formula; case; functional; remark; result
amorphous indium gallium zinc oxide with an atomic ratio of In:Ga:Zn = 1:4:1; "Ga atom (bonded to 4 O; 2.97 Å from the defect) at interstitial H (charge +1; as a hydroxyl; nearest metals Ga at 2.4 Å, Ga at 2.4 Å, Ga at 2.8 Å, Zn at 2.9 Å and Ga at 3.0 Å)"; r2SCAN; "such values missed their lab check; a learned potential made the glass"; "nuclear quadrupole coupling constant C_Q of ⁷¹Ga 12.0 MHz; ηQ 0.68"
amorphous In-Ga oxide (In:Ga = 3:1); Ga atom (bonded to 4 O at 1.79 to 1.89 Å), defect-free, quenched sample 5; r2SCAN; "such values missed their lab check; a learned potential made the glass"; "nuclear quadrupole coupling constant C_Q of ⁷¹Ga -14.5 MHz; ηQ 0.67"
non-crystalline In-Ga oxide of metal composition In:Ga = 1:5; Ga atom (bonded to 5 O at 1.88 to 2.08 Å), no defects, quench #8; r2SCAN; "such values missed their lab check; a learned potential made the glass"; "nuclear quadrupole coupling constant C_Q of ⁷¹Ga -13.1 MHz; ηQ 0.73"
non-crystalline Ga-Zn oxide of metal composition Ga:Zn = 5:1; "Ga atom (bonded to 5 O; 3.47 Å from the defect) at an O vacancy holding two H (charge +2; as one H on metal and a hydroxyl; the missing O was bonded to 3 Ga; nearest metals Ga at 1.8 Å, Ga at 2.0 Å, Ga at 2.2 Å, Ga at 3.1 Å and Zn at 3.6 Å)"; LAK on r2SCAN geometries; "such values missed their lab check; a learned potential made the glass; the sign means little, as η is near 1"; nuclear quadrupole coupling constant C_Q of ⁷¹Ga -9.1 MHz
amorphous InGaZnO4; "Ga atom (bonded to 5 O; 3.56 Å from the defect) at an O vacancy holding one H (charge -1; as H on metal; the missing O was bonded to 2 In and 1 Zn; nearest metals In at 1.8 Å, In at 1.9 Å, Zn at 2.2 Å, Ga at 2.8 Å and Ga at 3.0 Å)"; HSE06 on r2SCAN geometries; "such values missed their lab check; a learned potential made the glass; the structure isn't a minimum in HSE06; it may ionize in a larger cell; metals trap two of the electrons, and in HSE06 such forms are almost never as stable as charge +1"; nuclear quadrupole coupling constant C_Q of ⁷¹Ga 14.5 MHz
non-crystalline In-Ga oxide of metal composition In:Ga = 2:1; "Ga atom (bonded to 5 O; to 6 O without the defect; 2.09 Å from the defect) at an O vacancy (charge 0; the missing O was bonded to 1 In and 2 Ga; nearest metals Ga at 1.5 Å, In at 2.1 Å, Ga at 2.1 Å, In at 3.0 Å and In at 3.5 Å)"; LAK on r2SCAN geometries; "such values missed their lab check; a learned potential made the glass"; nuclear quadrupole coupling constant C_Q of ⁷¹Ga -18.2 MHz
non-crystalline Ga-Zn oxide of metal composition Ga:Zn = 2:1; "Ga atom (bonded to 4 O; 3.48 Å from the defect) at an O vacancy holding one H (charge +1; as H on metal; the missing O was bonded to 2 Ga and 1 Zn; nearest metals Ga at 1.7 Å, Zn at 3.0 Å, Ga at 3.0 Å, Ga at 3.2 Å and Ga at 3.5 Å)"; LAK on r2SCAN geometries; "such values missed their lab check; a learned potential made the glass; includes a lasting rearrangement of the glass"; nuclear quadrupole coupling constant C_Q of ⁷¹Ga 17.3 MHz
amorphous In-Ga oxide (In:Ga = 1:1); "Ga atom (bonded to 4 O; 3.90 Å from the defect) at an O vacancy holding one H (charge +1; as H on metal; the missing O was bonded to 1 In and 2 Ga; nearest metals Ga at 1.6 Å, In at 2.1 Å, Ga at 2.1 Å, In at 3.5 Å and Ga at 3.7 Å)"; HSE06 on r2SCAN geometries; "such values missed their lab check; a learned potential made the glass"; nuclear quadrupole coupling constant C_Q of ⁷¹Ga -12.9 MHz
amorphous indium gallium zinc oxide with an atomic ratio of In:Ga:Zn = 4:1:1; "Ga atom (neighbours O at 1.91, 1.94, 2.01 and 2.08 Å; H at 1.55 Å; nearest metal In at 3.04 Å; 1.55 Å from the defect) at interstitial H (charge -1; as H on metal; nearest metals Ga at 1.6 Å, In at 2.8 Å, In at 3.1 Å, In at 3.3 Å and Ga at 3.3 Å)"; LAK on r2SCAN geometries; "such values missed their lab check; a learned potential made the glass; usually not the lowest form at this charge"; "nuclear quadrupole coupling constant C_Q of ⁷¹Ga -37.0 MHz; ηQ 0.40"
amorphous indium gallium zinc oxide with an atomic ratio of In:Ga:Zn = 3:2:1; "Ga atom (neighbours O at 1.84, 1.92, 2.00 and 2.02 Å; H at 1.75 Å; nearest metal In at 3.04 Å; 1.75 Å from the defect) at an O vacancy holding one H (charge +1; as H on metal; the missing O was bonded to 2 In and 1 Ga; nearest metals Ga at 1.8 Å, In at 2.2 Å, In at 2.3 Å, In at 3.6 Å and Ga at 3.7 Å)"; r2SCAN; "such values missed their lab check; a learned potential made the glass"; "nuclear quadrupole coupling constant C_Q of ⁷¹Ga -13.8 MHz; ηQ 0.73"
amorphous indium gallium zinc oxide with an atomic ratio of In:Ga:Zn = 1:2:1; "Ga atom (bonded to 4 O; to 5 O without the defect; 2.20 Å from the defect) at an O vacancy holding one H (charge +1; as H on metal; the missing O was bonded to 1 In and 2 Ga; nearest metals Ga at 1.8 Å, Ga at 2.2 Å, In at 3.3 Å, In at 3.4 Å and Ga at 3.5 Å)"; LAK on r2SCAN geometries; "such values missed their lab check; a learned potential made the glass"; nuclear quadrupole coupling constant C_Q of ⁷¹Ga 38.5 MHz
non-crystalline In-Ga oxide of metal composition In:Ga = 1:2; "Ga atom (bonded to 4 O; 2.93 Å from the defect) at interstitial H (charge -1; as a hydroxyl; nearest metals Ga at 2.5 Å, In at 2.6 Å, Ga at 2.8 Å, In at 2.9 Å and Ga at 2.9 Å)"; LAK on r2SCAN geometries; "such values missed their lab check; a learned potential made the glass; metals trap two of the electrons, and in HSE06 such forms are almost never as stable as charge +1; includes a lasting rearrangement of the glass"; nuclear quadrupole coupling constant C_Q of ⁷¹Ga 5.8 MHz